{"formula": "hydroxylated monoclinic HfO₂(1̄11) with terminal and bridging OH densities of 2.3 and 2.3 nm⁻² respectively", "case": "band of the umbrella of CH3 bonded to C (one mode per cell) at the reacting site after the step O-H* + Si(nPr)Cl3 → O-Si(nPr)Cl2* + HCl, in-plane cell area of 1.3 nm²", "xc": "PBEsol", "remark": "not checked against measurements; the product may have lower forms; rough, from few k-points", "infrared intensity (per cell, summed over both in-plane directions) [km/mol]": 0.7}
{"formula": "otherwise H-covered Si(001)-2×1", "case": "band of the rock of GeH3 bonded to Si (mixed with the rock of GeH3 bonded to Ge; motion of the slab's own bonds; 2 modes per cell) at the reacting site after the step Ge2H6(g) → GeH3* + GeH3* (at the two atoms of one dimer (bare Si and bare Ge)), 2.4 nm² cell", "xc": "r²SCAN+rVV10", "remark": "not checked against measurements; the product may have lower forms", "infrared intensity (per cell, field normal to the surface) [km/mol]": 1.0}
{"formula": "amorphous SiO2 with 4.1 OH per nm²", "case": "band of the C-H stretch of CH bonded to two C and Hf (5 modes per cell) at the reacting site before the step O-H* + (O)2Hf(C5H5)(NMe2)* → (O)3Hf(C5H5)* + HNMe2 (earlier: HfCp(NMe2)3 binds at O-H and loses NMe2 as HNMe2, then the grafted group loses NMe2 as HNMe2 to another O-H), 1.5 nm² cell", "xc": "PBEsol", "remark": "not checked against measurements; one small patch, and a learned potential made the glass", "infrared intensity (per cell, field normal to the surface) [km/mol]": 0.4}
{"formula": "clean Mo(110)", "case": "band of the rock of CH3 bonded to Si (mixed with the rock of CH3 bonded to Mo and Si; the higher in wavenumber of 2 such; one mode per cell) at the reacting site after the step SiMe3(NMe2) → SiMe3* + NMe2*, in-plane cell area of 1.1 nm²", "xc": "r²SCAN+rVV10", "remark": "not checked against measurements; the product may have lower forms", "infrared intensity (per cell, field normal to the surface) [km/mol]": 0.1}
{"formula": "(2×1)-O on W(110), 0.5 ML, threefold hollow adsorption", "case": "band of the Hf-O stretch of O bonded to Hf and two W (mixed with the W-O stretch of O bonded to Hf and two W; one mode per cell) at the reacting site after the step HfCl4 → HfCl3* + Cl*, in-plane cell area of 1.1 nm²", "xc": "rev-vdW-DF2", "remark": "not checked against measurements; the product may have lower forms", "infrared intensity (per cell, field normal to the surface) [km/mol]": 32}
{"formula": "Ru(0001), with a quarter layer of O in hcp hollows (2×2)", "case": "band of the C-C stretch of CH bonded to two C and Pt (mixed with the bend of CH bonded to two C and Pt; the 3rd highest in wavenumber of 4 such; one mode per cell) at the reacting site after the step Pt(MeCp)Me3 → C9H15Pt* + H* (Pt(MeCp)Me3 dissociates at a C-H bond of the ring's methyl), 1.0 nm² cell", "xc": "PBEsol", "remark": "not checked against measurements; the product may have lower forms", "infrared intensity (per cell, field normal to the surface) [km/mol]": 0.1}
{"formula": "a-InGaZnO₄ (6.9 OH/nm²)", "case": "band of the N-H stretch of hydrogen-bonded NH bonded to C and Si (one mode per cell) at the reacting site before the step O-SiH2(NHtBu)* + H2O → O-SiH2(OH)* + tBuNH2 (earlier: SiH2(NHtBu)2 binds at O-H and loses NHtBu as tBuNH2), in-plane cell area of 1.2 nm²", "xc": "r²SCAN+rVV10", "remark": "not checked against measurements; one small patch, and a learned potential made the glass", "infrared intensity (per cell, field normal to the surface) [km/mol]": 82}
{"formula": "hydroxylated α-Al₂O₃(0001) with a bridging OH density of 15.3 nm⁻²", "case": "band of the symmetric Hf-O stretch of O bonded to two Al and Hf (mixed with the skeletal bend at Al bonded to six O; symmetric Al-O stretch of O bonded to two Al and Hf; one mode per cell) at the reacting site after the step O-H* + (O)2HfCl2* → (O)3HfCl* + HCl (earlier: HfCl4 binds at O-H and loses Cl as HCl, then the grafted group loses Cl as HCl to another O-H), in-plane cell area of 1.4 nm²", "xc": "rev-vdW-DF2", "remark": "not checked against measurements; the product may have lower forms", "infrared intensity (per cell, field normal to the surface) [km/mol]": 160}